DFT results

Within DFT-PBEsol, NbMoAgAl5 (Pmm2) is found to have a Θ<sub>D</sub> (elastic) of 521.6 K.
tetragonal Pt<sub>2</sub>PdFe<sub>2</sub>Mn (P4mm, No. 99) was studied in MACE-MPA-0 (machine-learned potential) (remark: not the ground state), where its single-crystal elastic constant C44 equals 103.9 GPa, its polycrystalline Poisson's ratio ν (Hill average) equals 0.323, its polycrystalline longitudinal sound velocity equals 4.649 km/s, its S-wave velocity of the polycrystalline material equals 2.376 km/s and its Θ<sub>D</sub> (elastic) equals 326.2 K.
Within HSE03, BaSrCrSnO6 (F-43m) is found to have a magnetic moment per atom of 0.20 μ_B/atom.
trigonal selenium (+3% [11-20] uniaxial strain) was studied in vdW-DF2 (remark: doubtful), where its harmonic mean of the directional hole effective masses equals 0.436 m₀. Measurements on unstrained Se (trigonal, P3121) find a hole mass of 1.4 m_e (density-of-states).
tetragonal Mo<sub>2</sub>TaB<sub>2</sub> (P4/mbm, No. 127) (+2.4% equibiaxial strain in (001)) was studied in DFT (LDA), where its DOS within ~0.2 eV of E<sub>F</sub> equals 0.571 states/eV per atom.
Sr4Al2Ge2AsP (Pm) was studied in DFT-PBEsol, where its E<sub>onset</sub> (α = 10 μm⁻¹) equals 0.977 eV, its reflectivity at 589 nm equals 46.63 %, its index of refraction n for 589 nm light equals 3.946, its index of refraction n for 193 nm light equals 1.153 and its 193 nm extinction coefficient equals 1.864.
Within DFT-r2SCAN, orthorhombic MoCrAs<sub>2</sub> (Pmc2<sub>1</sub>, No. 26) (at 4 gigapascals) is found to have a mean atomic volume of 14.8 A^3/atom.
L12 Cu<sub>3</sub>Pd (Pm-3m, No. 221) was studied in DFT-r2SCAN, where its DOS within ~0.2 eV of E<sub>F</sub> equals 0.364 states/eV per atom and its average v<sub>F</sub> equals 7.280 10⁵ m/s.
KAsS3 (Immm) was studied in DFT-PBEsol, where its formation energy per atom equals -0.45 eV atom⁻¹.
Within DFT-r2SCAN, trigonal ZnRu<sub>3</sub>Mn<sub>2</sub> (P-3m1, No. 164) (remark: doubtful) is found to have a DOS within ~0.4 eV of E<sub>F</sub> of 0.698 states/eV per atom, a spin polarization near E<sub>F</sub> of 38.16 % and a maximum local spin moment of 3.415 μ_B.
monoclinic TiY<sub>3</sub>Ca<sub>2</sub>O<sub>8</sub> (Cm, No. 8) was studied in DFT-PBEsol, where its formation energy per atom equals -3.33 eV atom⁻¹.
cubic Fe<sub>5</sub>Hf (F-43m, No. 216) was studied in DFT-r2SCAN, where its minimum optical phonon frequency ω<sub>min</sub> at the Γ point (imaginary modes negative) equals 162.9 1/cm.
Ti2FeCu9 (P4/mmm) was studied in optPBE-vdW, where its theoretical band gap E<sub>g</sub> equals 0.00 eV.
Within DFT-r2SCAN, tetragonal MnNb<sub>2</sub>Zr (P4/mmm, No. 123) (+1.5% [110] uniaxial strain) is found to have an average transverse strain of -0.681 %.
Within DFT-PBEsol, orthorhombic NiCo<sub>5</sub> (Cmmm, No. 65) (remark: without LO-TO splitting) is found to have a highest-frequency Γ mode without LO–TO splitting of 271 1/cm.
CdTeMoO6 (P21212) (on the lattice of CoTeMoO6) was studied in evGW@r²SCAN, where its theoretical minimum vertical band gap equals 5.139 eV. In experiments on unstrained CdTeMoO6 (tetragonal, P-421m), the band gap is 3.59 eV.